Calculated properties

Calculations on BN (boron nitride) (space group F-43m, #216) with DFT (LDA) yield a calculated band gap of 4.46 eV. Experiment gives it a band gap of 6.0 eV (cubic (zincblende), indirect).
Calculations on ordered Ga0.5Al0.5N (space group P3m1, #156) with hybrid DFT (HSE06) yield a calculated band gap of 4.22 eV.
Calculations on ordered MgS0.875Se0.125 (space group P3m1, #156) with HSE06@PBE yield a calculated band gap of 3.53 eV.
Calculations on Mo1 Nb1 W1 (space group P3m1, #156) (under 2 GPa pressure) with DFT (PBEsol) yield a calculated band gap of 0.00 eV.
Calculations on ZnCdSn2O6 (space group R3) with TASK yield a calculated band gap of 2.83 eV.
Calculations on thortveitite-type YPS ([010] axis strained uniaxially by +1%) with PBE0@PBE yield a calculated band gap of 7.32 eV.
Calculations on InBN2 (space group P3m1) with LAK yield a calculated band gap of 1.33 eV.
With PBEsol0, we obtain for Cd2 Hg1 Se1 Te2 (space group P3m1, #156) (+1.5% (0001) biaxial strain, out-of-plane dimension fixed) a calculated band gap of 0.93 eV.
Calculations on Ge1 Pd1 Pt1 Si1 (space group Pm, #6) (under 7.5 GPa pressure) with DFT (PBE) yield a calculated band gap of 0.00 eV.
Calculations on α-LiGaO2 (space group R-3m) with GW (G0W0 from PBE) yield a calculated band gap of 6.13 eV. Experimentally, LiGaO2 (Pna21) has a band gap of 5.2 eV.
Calculations on In2Al4Sb3As3 (space group Cm) with HSE06@PBE yield a calculated band gap of 0.91 eV.
With LDA (VWN), we obtain for Mo1 Se4 Sn1 (space group P2/m, #10) a calculated band gap of 0.00 eV.
Calculations on S2 Sn1 Te2 W1 (space group Imm2, #44) ((100) plane strained biaxially by -0.5%) with DFT (PBE) yield a calculated band gap of 0.00 eV.
Calculations on Pb2TiSnO6 (space group Pmm2) (+1% biaxial strain in the (001) plane, other dimensions held) with B3LYP yield a calculated band gap of 3.34 eV.
With HSE06@PBE, we obtain for Pt1 Se4 Zr1 (space group P2/c, #13) ((100) plane strained biaxially by +0.5%) a calculated band gap of 0.79 eV.
Calculations on Fe6 V7 (space group R-3m, #166) with DFT (PBE) yield a calculated band gap of 0.00 eV.